Relaxed structures from a DFT study of these cases:
- C on O's site with added F near the interface of amorphous HfO2 on amorphous InGaZnO4
- C on O's site near the interface of amorphous HfO2 on amorphous InGaZnO4

They can include metastable forms and reference structures, such as a clean host or a free molecule. Learned potentials proposed many of the starting structures, and made any amorphous part.

A periodic cell (CFGa20Hf40In20O159Zn20, charge +3), relaxed in r2SCAN:
261
Lattice="11 0 0 0 11 0 0 0 26.3517" pbc="T T T"
O 7.977 1.079 0.018
O 6.166 8.452 0.102
In 1.865 9.388 0.283
O 5.32 0.123 0.432
O 4.566 5.721 0.458
Ga 0.972 4.534 0.727
O 10.445 5.687 0.844
O 3.538 8.263 0.766
In 9.512 2.315 0.878
Zn 5.339 2.075 1.004
O 0.364 8.046 1.214
Zn 7.126 7.611 1.615
O 7.716 9.833 1.551
In 1.937 1.202 1.769
O 7.302 5.524 1.756
In 4.981 9.611 1.813
In 9.792 9.66 1.927
O 0.826 10.418 1.869
O 1.977 5.63 1.98
Zn 7.387 0.636 2.084
O 3.732 2.264 2.111
O 1.021 3.108 2.08
Ga 9.134 5.625 2.215
O 6.826 2.456 2.259
In 3.921 6.539 2.281
O 8.913 7.546 2.333
O 9.383 0.945 2.637
O 9.347 3.771 2.636
Ga 0.835 6.968 2.647
O 3.323 10.654 2.567
Zn 2.881 3.863 2.809
O 5.546 7.834 2.814
Zn 6.418 4.198 2.902
O 4.634 4.634 3.322
O 5.913 10.945 3.384
O 2.012 8.087 3.482
Ga 1.876 9.951 3.532
Zn 4.318 1.089 3.616
O 10.57 6.058 3.686
Zn 8.344 2.451 3.862
In 0.124 3.941 3.853
O 10.286 9.354 4.023
O 1.346 0.774 4.09
In 10.326 0.391 4.635
O 3.89 6.637 4.583
In 9.18 7.636 4.603
O 1.979 4.349 4.661
O 7.784 6.008 4.685
In 5.926 7.204 4.823
Ga 6.934 10.406 4.781
O 6.917 3.26 4.993
O 10.185 2.57 5.1
O 7.381 8.699 5.063
O 8.268 0.667 5.23
O 2.86 9.855 5.175
O 3.899 2.063 5.302
Ga 2.956 8.023 5.341
In 4.001 4.496 5.365
Zn 5.665 2.054 5.985
Ga 7.348 4.753 5.976
In 2.254 0.72 6.078
O 6.015 0.053 6.265
O 5.681 5.472 6.318
Zn 1.592 5.48 6.415
O 1.601 7.376 6.361
O 4.739 8.231 6.501
O 0.265 10.677 6.492
Zn 0.287 8.718 6.703
O 10.877 4.776 6.85
O 9.58 7.604 6.824
Ga 10.609 2.97 6.857
Ga 7.891 0.891 7.093
Ga 4.956 9.9 7.238
O 3.122 4.63 7.279
O 1.146 2.079 7.404
O 8.322 4.692 7.532
Ga 9.685 5.953 7.634
O 6.582 2.124 7.725
Zn 5.399 6.837 7.723
O 3.375 10.736 7.71
O 9.314 2.052 7.826
O 8.725 10.464 7.865
In 10.621 0.255 8.466
In 8.054 8.732 8.607
O 0.761 9.008 8.642
O 7.127 6.967 8.658
O 6.076 9.729 8.716
Ga 3.656 4.622 9.025
Zn 2.074 2.154 9.075
In 7.893 3.286 9.111
Ga 2.386 9.882 9.051
Zn 5.37 1.576 9.201
O 4.501 6.263 9.325
O 10.388 6.221 9.358
O 3.856 2.838 9.503
O 1.484 0.348 9.642
Ga 0.029 7.931 9.934
O 3.553 8.736 9.897
O 2.356 5.306 10.237
O 6.431 4.361 10.259
O 9.375 8.64 10.322
Ga 5.149 9.639 10.329
O 4.5 0.347 10.404
O 9.899 0.687 10.36
O 6.946 1.784 10.369
In 6.367 6.419 10.562
Ga 3.145 7.011 10.622
O 9.246 3.605 10.766
Ga 9.726 5.369 10.871
O 1.499 2.524 11.008
O 1.414 7.759 11.151
O 6.237 8.587 11.345
In 8.154 0.532 11.354
Zn 0.472 0.834 11.393
Ga 1.718 4.245 11.614
O 8.273 6.215 11.599
In 3.482 1.7 11.68
Zn 6.747 3.29 11.839
O 4.502 6.63 11.998
O 0.111 5.043 12.096
In 8.703 8.156 12.362
O 1.442 10.233 12.4
C 2.655 10.661 12.441
O 3.324 3.741 12.475
O 3.568 9.824 12.741
O 8.566 10.151 12.741
In 9.765 3.108 12.817
F 5.28 1.274 12.986
O 7.851 2.012 12.993
Ga 1.239 8.263 13.003
Ga 4.366 5.116 13.063
O 10.812 1.346 13.227
Zn 5.56 8.081 13.206
O 6.096 4.409 13.361
O 10.545 7.569 13.351
O 2.114 6.657 13.559
O 7.292 7.614 13.783
Zn 7.61 5.78 13.854
Zn 9.634 10.918 14.043
O 0.768 3.691 14.132
O 9.227 4.678 14.061
Hf 0.252 5.702 14.239
Hf 6.548 1.417 14.65
Zn 3.765 10.148 14.699
O 1.797 8.846 14.846
O 4.284 5.598 14.869
O 4.73 8.458 15.025
Hf 0.847 1.919 15.052
O 8.001 0.203 15.277
O 2.449 0.407 15.399
O 4.803 2.443 15.377
Hf 3.053 7.187 15.38
Hf 5.667 4.278 15.631
O 10.816 10.989 15.613
O 7.359 2.922 15.655
O 10.025 2.402 15.845
O 5.289 10.956 15.784
O 7.236 5.501 15.934
O 1.603 5.848 15.871
O 10.122 5.982 15.968
Hf 9.001 4.263 16.196
O 2.129 2.672 16.447
Hf 1.234 9.795 16.644
Hf 9.167 0.763 16.823
Hf 3.882 1.342 16.818
O 7.611 7.987 16.947
Hf 6.058 9.201 16.86
O 2.465 8.104 17.188
O 10.773 8.315 17.181
O 5.296 4.464 17.521
Hf 0.495 6.422 17.459
O 10.864 4.203 17.584
O 5.126 7.538 17.699
O 7.726 10.389 17.901
O 2.545 10.799 17.946
O 5.625 1.533 18.044
O 8.28 4.622 18.046
Hf 6.77 6.175 18.079
O 10.332 10.606 18.052
Hf 1.669 3.457 18.223
Hf 9.04 8.751 18.241
O 9.144 1.979 18.426
O 3.382 2.424 18.618
O 2.118 5.434 18.576
O 5.207 9.904 18.603
Hf 3.648 8.51 19.018
O 0.804 1.884 19.099
Hf 5.29 3.326 19.247
Hf 9.74 3.836 19.308
O 10.565 6.14 19.308
O 8.078 7.226 19.256
Hf 6.301 0.359 19.711
O 1.688 7.924 19.721
Hf 10.001 0.643 19.802
O 5.899 5.384 19.758
Hf 2.613 0.812 19.902
O 9.99 8.79 20.074
O 6.925 2.563 20.185
Hf 1.423 5.976 20.428
O 4.648 1.302 20.491
O 0.64 4.081 20.457
O 3.167 9.95 20.503
O 8.243 0.032 20.592
O 8.705 4.855 20.618
O 4.349 7.598 20.612
O 0.712 0.079 20.757
O 9.727 2.365 20.941
O 4.227 3.89 20.856
Hf 9.27 6.788 20.952
Hf 0.745 9.092 21.189
O 2.356 2.087 21.492
O 6.063 10.054 21.47
Hf 4.785 5.772 21.612
Hf 7.615 3.607 21.808
O 0.214 7.039 21.815
O 7.92 7.928 21.872
Hf 0.496 2.526 21.953
O 2.618 5.985 22.017
O 6.615 5.276 22.334
Hf 4.271 9.274 22.279
Hf 4.224 2.408 22.391
Hf 7.956 9.878 22.368
O 2.194 8.717 22.601
O 10.162 9.609 22.605
O 4.037 0.25 22.868
O 6.251 2.465 22.883
O 9.05 5.789 22.919
O 5.16 7.479 23.094
O 4.259 4.361 23.245
O 8.751 3.088 23.398
O 0.602 1.026 23.45
O 0.513 3.657 23.539
Hf 1.654 7.003 23.531
Hf 7.348 6.827 23.602
O 8.609 0.239 23.929
O 7.366 8.873 24.106
O 3.366 2.212 24.344
Hf 10.454 10.56 24.411
O 6.203 0.38 24.531
Hf 9.725 4.61 24.495
Hf 7.356 2.099 24.644
O 4.032 9.309 24.567
O 0.196 6.15 24.677
O 3.058 6.369 24.761
Hf 4.207 0.293 24.888
O 6.004 5.925 24.892
O 0.723 8.744 24.933
Hf 1.273 2.181 25.024
Hf 4.096 4.389 25.204
O 8.605 6.449 25.307
Hf 4.677 7.47 25.368
O 5.679 3.108 25.718
O 8.32 3.691 25.784
Hf 7.33 10.105 25.79
Hf 10.27 7.424 25.939
O 9.394 9.377 25.923
O 10.884 0.93 25.952
O 10.85 3.439 25.967
O 2.338 3.798 26.04
O 2.437 0.469 26.071
Zn 6.882 4.935 26.323

A periodic cell (CFGa20Hf40In20O159Zn20, charge +3), relaxed in r2SCAN:
261
Lattice="11 0 0 0 11 0 0 0 26.3517" pbc="T T T"
O 7.856 1.046 0.043
O 6.05 8.42 0.12
In 1.775 9.368 0.25
O 5.229 0.124 0.426
O 4.47 5.67 0.414
Ga 0.901 4.475 0.749
O 3.434 8.239 0.738
O 10.37 5.646 0.845
In 9.431 2.238 0.858
Zn 5.272 2.058 1.014
O 0.271 8.004 1.245
Zn 7.008 7.575 1.623
O 7.632 9.778 1.557
In 1.908 1.152 1.805
O 7.185 5.471 1.752
In 4.883 9.598 1.773
In 9.723 9.618 1.894
O 0.793 10.365 1.883
O 1.878 5.585 2.007
Zn 7.305 0.613 2.053
O 0.999 3.075 2.135
O 3.688 2.242 2.172
Ga 9.034 5.562 2.169
In 3.801 6.522 2.171
O 6.74 2.452 2.328
O 8.774 7.457 2.399
O 9.317 0.882 2.603
O 9.28 3.736 2.647
O 3.263 10.599 2.642
Ga 0.759 6.942 2.68
O 5.358 7.803 2.825
Zn 2.816 3.839 2.86
Zn 6.243 4.197 2.931
O 4.483 4.723 3.389
O 5.833 10.946 3.358
O 2.068 7.936 3.536
Ga 1.797 9.853 3.554
Zn 4.249 1.062 3.664
O 10.488 6.021 3.705
Zn 8.22 2.496 3.878
In 0.075 3.94 3.858
O 10.326 9.302 3.963
O 1.315 0.733 4.108
In 10.272 0.371 4.554
In 9.116 7.605 4.584
Ga 6.884 10.478 4.745
O 1.893 4.366 4.783
In 5.851 7.404 4.822
O 7.386 8.785 4.914
O 6.784 3.331 5.034
O 7.476 6.087 4.961
O 10.155 2.566 5.094
O 3.981 6.528 5.077
O 8.226 0.718 5.196
O 2.718 9.771 5.235
O 3.827 2.046 5.367
In 3.893 4.394 5.494
Ga 2.916 7.966 5.463
In 2.174 0.651 6.121
Zn 5.609 2.063 6.052
O 5.97 0.076 6.249
Ga 7.137 4.75 6.168
O 0.164 10.644 6.432
Zn 1.601 5.479 6.587
O 1.658 7.368 6.622
O 9.737 7.511 6.614
O 4.786 8.389 6.575
Zn 0.293 8.721 6.735
Ga 10.589 2.921 6.843
O 5.46 4.957 7.005
Ga 7.872 0.859 7.068
O 10.94 4.686 7.079
Ga 4.915 10.034 7.356
O 1.039 1.918 7.518
O 2.982 4.403 7.551
O 8.334 4.748 7.555
Ga 9.71 5.986 7.592
O 6.622 2.11 7.727
Zn 5.256 6.951 7.733
O 9.28 2.022 7.779
O 3.279 10.764 7.799
O 8.657 10.411 7.865
In 10.579 0.239 8.387
O 7.013 7.17 8.547
Zn 2.117 3.043 8.684
O 0.769 9.296 8.73
Ga 4.607 4.435 8.767
O 5.927 10.228 8.89
In 7.957 3.282 9.047
In 7.808 8.988 9.036
Zn 5.592 1.266 9.26
O 4.087 2.692 9.29
O 4.318 6.26 9.312
O 10.341 6.408 9.31
Ga 2.468 9.945 9.283
O 6.238 4.426 9.904
Ga 0.046 8.068 9.941
O 3.742 8.846 10.076
O 1.938 0.347 10.28
O 9.946 0.768 10.259
O 7.112 1.863 10.398
In 6.405 6.512 10.469
O 9.468 8.819 10.452
O 1.447 2.956 10.558
O 9.125 3.75 10.747
Ga 3.268 7.051 10.708
Ga 9.713 5.497 10.819
Ga 5.245 9.744 10.765
O 6.803 8.758 10.927
O 4.925 0.51 11.006
O 1.509 7.737 11.025
In 3.311 1.727 11.061
Zn 0.491 1.254 11.201
In 8.292 0.556 11.427
O 3.092 5.19 11.461
O 8.207 6.283 11.534
Zn 6.609 3.24 11.704
Ga 1.687 4.113 12.012
O 0.079 5.183 11.973
O 4.828 7.051 11.96
In 8.625 8.301 12.395
O 0.719 10.112 12.697
O 2.992 2.672 12.838
In 9.758 3.233 12.777
Ga 4.338 5.418 12.781
Ga 1.194 8.26 12.93
F 5.456 9.818 12.889
O 7.886 2.049 13.001
O 5.908 4.439 13.013
O 2.837 9.894 12.961
O 8.553 10.343 13.017
C 1.865 10.705 13.019
O 10.93 1.578 13.077
O 10.484 7.558 13.21
O 2.074 6.731 13.536
Zn 7.53 5.68 13.612
Zn 5.583 7.963 13.692
O 1.005 3.882 13.78
O 7.362 7.548 13.821
O 9.267 4.792 13.972
Zn 10.205 10.788 13.968
Hf 0.232 5.791 14.134
Hf 1.794 1.833 14.319
Zn 4.239 10.303 14.419
O 4.303 5.872 14.582
Hf 7.474 1.184 14.834
O 1.547 8.68 14.99
O 3.241 0.666 15.282
O 5.927 2.455 15.328
O 4.593 8.561 15.306
O 0.514 0.11 15.418
Hf 2.902 7.259 15.41
Hf 5.26 4.34 15.52
O 8.911 0.105 15.591
O 7.073 5.219 15.591
O 8.79 2.597 15.65
O 5.934 10.928 15.69
O 3.465 3.231 15.901
O 1.648 5.665 15.873
O 10.159 6.139 15.862
O 0.811 2.477 15.978
Hf 8.909 4.576 16.16
Hf 10.192 1.358 16.634
Hf 4.578 1.514 16.578
Hf 0.989 9.634 16.77
O 7.463 7.879 16.969
Hf 5.982 9.224 17.021
O 2.271 7.855 17.285
O 10.617 8.209 17.276
Hf 1.866 3.459 17.416
O 10.764 4.258 17.45
O 5.331 4.529 17.477
Hf 0.497 6.372 17.452
O 10.368 10.673 17.831
O 5.026 7.611 17.91
O 8.192 4.766 17.985
O 5.93 1.634 18.081
O 2.233 10.421 18.117
O 3.455 2.309 18.236
Hf 6.649 6.195 18.192
Hf 8.894 8.721 18.246
O 9.275 1.986 18.343
O 7.455 10.159 18.313
O 4.869 10.151 18.491
O 2 5.207 18.558
O 0.99 2.142 18.699
Hf 3.423 8.615 19.006
Hf 5.22 3.342 19.242
Hf 9.873 3.786 19.275
O 10.528 6.088 19.308
O 8.057 7.22 19.334
Hf 2.512 0.91 19.647
Hf 6.243 0.35 19.74
Hf 9.764 0.473 19.69
O 5.771 5.426 19.798
O 1.569 7.869 19.752
O 9.914 9.165 19.972
O 6.797 2.607 20.268
O 4.52 1.364 20.368
Hf 1.354 5.847 20.402
O 8.63 4.739 20.513
O 0.559 0.245 20.617
O 2.913 10.014 20.569
O 8.085 0.134 20.745
O 4.197 7.705 20.655
O 9.717 2.231 20.804
O 4.084 3.919 20.795
O 0.392 4.116 20.763
Hf 9.225 6.612 20.971
Hf 0.732 9.196 21.111
O 2.259 2.063 21.382
O 5.965 9.988 21.454
Hf 4.653 5.818 21.609
Hf 7.545 3.636 21.828
O 0.108 7.062 21.769
Hf 0.391 2.336 21.915
O 7.969 7.863 21.913
O 2.522 5.999 22.008
Hf 4.144 9.28 22.237
Hf 4.1 2.403 22.315
O 6.501 5.294 22.302
Hf 7.888 9.825 22.368
O 2.061 8.743 22.623
O 10.103 9.625 22.577
O 3.986 0.278 22.834
O 6.137 2.488 22.912
O 8.923 5.587 22.876
O 5.052 7.46 23.098
O 4.143 4.355 23.201
O 8.694 2.947 23.359
O 0.6 0.886 23.476
Hf 1.528 7.008 23.48
O 0.389 3.473 23.583
Hf 7.271 6.776 23.598
O 8.516 0.146 23.987
O 7.247 8.816 24.108
O 3.268 2.209 24.315
Hf 10.39 10.486 24.398
O 6.123 0.328 24.52
Hf 9.681 4.478 24.45
Hf 7.265 2.04 24.603
O 0.095 6.08 24.623
O 3.935 9.314 24.553
O 2.946 6.369 24.738
Hf 4.13 0.296 24.851
O 5.92 5.894 24.877
O 0.627 8.679 24.94
Hf 1.188 2.129 25.026
Hf 3.989 4.347 25.158
O 8.536 6.423 25.265
Hf 4.58 7.451 25.295
O 5.581 3.085 25.727
O 8.235 3.643 25.735
Hf 7.257 10.055 25.779
Hf 10.199 7.342 25.922
O 9.313 9.299 25.946
O 10.787 0.87 25.953
O 10.771 3.384 26.023
O 2.256 3.757 26.048
O 2.377 0.444 26.094
Zn 6.767 4.859 26.305

A periodic cell (CFGa20Hf40In20O159Zn20, charge +3), relaxed in r2SCAN:
261
Lattice="11 0 0 0 11 0 0 0 26.3517" pbc="T T T"
O 7.862 1.033 0.067
O 6.04 8.39 0.096
In 1.72 9.312 0.24
O 4.378 5.708 0.445
O 5.193 0.074 0.466
Ga 0.834 4.359 0.734
O 3.431 8.268 0.679
O 10.322 5.582 0.845
In 9.497 2.174 0.913
Zn 5.243 2.016 1.007
O 0.214 7.95 1.127
O 7.605 9.759 1.541
Zn 6.988 7.52 1.583
O 7.17 5.444 1.69
In 4.845 9.558 1.826
In 1.882 1.04 1.907
In 9.691 9.575 1.859
O 0.754 10.282 1.857
O 0.776 2.856 1.995
O 1.82 5.385 1.991
Zn 7.268 0.581 2.067
O 3.665 2.143 2.178
Ga 8.983 5.512 2.229
In 3.634 6.592 2.214
O 8.798 7.46 2.279
O 6.647 2.408 2.35
Ga 0.663 6.799 2.5
O 9.276 0.822 2.61
O 9.228 3.664 2.635
Zn 2.918 3.764 2.841
Zn 6.194 4.189 2.85
O 5.363 7.734 2.768
O 3.223 10.443 2.836
O 2.014 7.825 3.152
O 4.514 4.844 3.42
O 5.853 10.848 3.384
O 10.462 5.941 3.634
Ga 1.65 9.612 3.569
Zn 4.257 0.952 3.69
Zn 8.17 2.439 3.837
In 0.11 3.867 3.781
O 10.35 9.275 3.928
O 1.266 0.6 4.074
In 10.224 0.377 4.534
O 7.717 5.954 4.508
In 9.137 7.598 4.501
O 2.002 3.96 4.563
In 5.818 7.127 4.695
Ga 6.878 10.349 4.79
O 3.7 6.754 4.94
O 6.806 3.222 5.033
O 7.302 8.617 4.989
O 10.181 2.596 5.12
O 8.205 0.651 5.17
O 3.777 1.762 5.369
In 3.707 4.715 5.475
O 2.071 9.378 5.456
Ga 7.314 4.765 5.857
In 2.064 0.643 6.039
Zn 5.473 2.147 6.048
Ga 3.025 7.939 6.117
O 6.032 0.099 6.272
O 5.688 5.552 6.27
O 10.998 10.779 6.43
O 9.958 7.515 6.473
Zn 0.425 8.82 6.608
O 4.79 8.452 6.655
Ga 10.655 2.999 6.848
Ga 7.797 0.971 7.008
O 0.151 4.718 7.197
Ga 4.931 10.13 7.349
O 8.381 4.825 7.366
O 1.892 7.346 7.437
O 3.358 4.326 7.498
Ga 9.821 6 7.459
O 1.04 1.931 7.554
Zn 5.736 6.984 7.579
O 3.241 10.774 7.634
O 6.52 2.207 7.707
O 9.227 2.152 7.726
Zn 1.817 5.472 7.912
O 8.52 10.585 7.985
In 10.462 0.364 8.375
O 7.296 7.224 8.641
O 0.709 9.518 8.673
In 7.86 3.399 8.934
O 5.844 10.375 8.937
Zn 2.19 2.37 8.981
O 4.616 6.443 9.032
Ga 4.341 4.518 9.124
In 7.765 9.12 9.147
O 10.353 6.38 9.227
Ga 2.426 10.072 9.153
Zn 5.558 1.387 9.344
O 4.063 2.677 9.52
Ga 0.055 8.091 9.655
O 6.17 4.498 9.943
O 2.609 5.228 9.966
O 3.636 8.957 10
O 2.178 0.594 10.085
Ga 3.285 7.063 10.192
O 10.054 0.973 10.288
O 9.523 8.83 10.311
O 7.098 1.957 10.373
In 6.382 6.596 10.496
Ga 5.14 9.837 10.645
O 8.936 3.831 10.745
Ga 9.703 5.494 10.731
O 1.496 7.577 10.662
O 1.523 2.813 10.932
O 6.612 8.799 11.012
O 4.955 0.533 11.248
Zn 0.641 1.019 11.319
In 8.332 0.69 11.367
In 3.452 1.885 11.44
O 8.291 6.403 11.504
Ga 1.852 4.535 11.569
Zn 6.861 3.468 11.725
O 4.545 6.782 11.653
O 0.046 5.018 11.916
O 0.778 10.131 12.061
In 9.053 8.292 12.301
O 3.466 3.822 12.419
Ga 1.576 7.831 12.517
C 1.886 9.778 12.558
In 9.97 3.207 12.725
O 8.886 10.293 12.712
Ga 4.175 5.496 12.914
O 2.229 6.116 12.935
O 2.787 10.623 12.867
O 8.012 2.11 12.959
O 6.112 4.71 13.114
O 0.062 1.497 13.224
O 10.866 7.51 13.175
Zn 7.72 5.843 13.489
F 6.35 10.707 13.452
O 7.808 7.698 13.83
Zn 10.218 10.79 13.917
O 9.278 4.74 13.967
O 0.858 3.775 14.059
Zn 6.401 8.773 14.061
Hf 0.363 5.71 14.159
Zn 3.689 10.171 14.614
Hf 7.22 1.149 14.677
Hf 1.55 1.962 14.8
O 4.343 5.943 14.757
O 5.659 2.489 14.917
O 4.916 8.792 15.187
Hf 5.578 4.458 15.283
O 2.259 8.922 15.271
O 3.174 0.799 15.365
O 0.403 10.983 15.41
O 8.646 10.961 15.411
O 8.537 2.532 15.686
O 1.715 6.109 15.704
O 7.194 5.409 15.841
O 10.196 6.098 15.812
O 2.854 3.167 15.917
Hf 3.372 7.397 15.945
O 5.852 0.167 16.005
Hf 9.04 4.462 16.116
O 0.465 2.243 16.381
Hf 9.804 1.109 16.612
Hf 4.542 1.809 16.574
Hf 1.042 9.631 16.844
O 7.352 8.017 17.044
O 5.157 3.91 17.133
O 10.572 8.229 17.186
Hf 5.949 9.464 17.159
O 10.794 4.326 17.445
Hf 0.488 6.405 17.399
O 4.66 7.743 17.546
O 2.111 7.855 17.53
Hf 1.737 3.398 17.645
O 10.278 10.611 17.881
O 8.308 4.69 17.968
Hf 6.936 6.147 18.065
O 5.783 1.564 18.175
O 2.189 10.475 18.204
O 3.353 2.296 18.345
Hf 8.92 8.796 18.263
O 9.245 1.965 18.354
O 7.516 10.278 18.392
O 1.982 5.235 18.559
O 4.931 10.025 18.791
O 0.894 2.258 19.069
Hf 3.342 8.646 19.139
Hf 5.194 3.318 19.228
Hf 9.892 3.766 19.3
O 10.524 6.14 19.295
O 8.108 7.198 19.284
O 5.724 5.357 19.377
Hf 9.715 0.493 19.767
Hf 2.484 0.944 19.796
Hf 6.215 0.384 19.883
O 1.522 7.926 19.912
O 9.86 9.194 20.012
O 6.772 2.591 20.279
O 8.575 4.726 20.446
Hf 1.311 5.897 20.421
O 4.481 1.374 20.476
O 4.188 7.638 20.634
O 0.503 0.254 20.703
O 2.884 10.045 20.668
O 9.643 2.275 20.837
O 4.112 3.948 20.811
O 0.304 4.206 20.849
O 8.069 0.169 20.859
Hf 9.212 6.562 20.995
Hf 0.662 9.222 21.233
O 2.247 2.103 21.498
O 5.949 9.977 21.538
Hf 4.565 5.806 21.65
Hf 7.575 3.61 21.834
O 0.045 7.053 21.819
Hf 0.353 2.366 21.945
O 7.943 7.816 21.895
O 2.473 5.998 22.034
O 6.45 5.292 22.157
Hf 4.117 9.299 22.326
Hf 4.104 2.424 22.385
Hf 7.869 9.778 22.411
O 10.056 9.584 22.615
O 2.038 8.733 22.675
O 8.835 5.481 22.832
O 3.975 0.277 22.882
O 6.148 2.516 22.935
O 5.023 7.421 23.102
O 4.105 4.368 23.239
O 8.723 2.872 23.354
O 0.547 0.874 23.481
Hf 1.474 6.996 23.531
O 0.411 3.47 23.593
Hf 7.186 6.73 23.565
O 8.476 0.109 24.013
O 7.21 8.766 24.104
O 3.266 2.182 24.351
Hf 9.649 4.427 24.448
Hf 10.352 10.464 24.441
O 3.944 9.299 24.531
O 6.095 0.331 24.564
Hf 7.279 2.012 24.627
O 0.022 6.047 24.609
O 2.896 6.369 24.753
Hf 4.106 0.281 24.907
O 5.848 5.835 24.864
O 0.564 8.641 24.912
Hf 1.183 2.076 25.041
Hf 3.962 4.354 25.215
O 8.455 6.349 25.212
Hf 4.547 7.431 25.336
O 8.201 3.612 25.7
O 5.545 3.078 25.755
Hf 7.222 10.03 25.794
Hf 10.101 7.293 25.898
O 9.258 9.263 25.921
O 10.779 0.801 25.967
O 10.713 3.319 25.954
O 2.22 3.718 26.036
O 2.36 0.4 26.122
Zn 6.782 4.84 26.261
